DFT results

compound & symmetry & system & theory & electron affinity χ [eV] \\
\hline
CdZnS2 & R3m & (11-20) surface, 8.0 Å film & WC & 3.81 \\
triclinic Cd3Br4Cl2 & P-1, #2 & ultrathin sheet, N = 2 layers & r2SCAN+D4 & 3.85 \\
orthorhombic Si2GeSn & Pmma, #51 & (100) slab, 8.0 Å layer with hydrogen surface passivation & DFT-LDA & 4.10 \\
SnGeO4 & - & (001)-oriented film, thickness ≈ 8 Å, indexed as {101} in the underlying tetragonal cell, Se substituted for the outermost O & LAK & 5.09 \\
orthorhombic Ge2N2O & Cmc2_1, #36 & (010) slab, slab thickness = 5.8 Å & HSE06@PBE & 4.67 \\
rhombohedral Ga2Al3As4Sb & R3m, #160 & (11-20) slab, slab thickness = 6.2 Å & GGA-PBE & 4.85 \\
matlockite-type SrFBr & P4/nmm & (100) surface, 4.2 Å film & GGA-PBE & 2.40 \\
orthorhombic GaAl4As5 & Imm2, #44 & (100) slab, slab thickness = 8.0 Å & GGA-PBEsol & 4.24 \\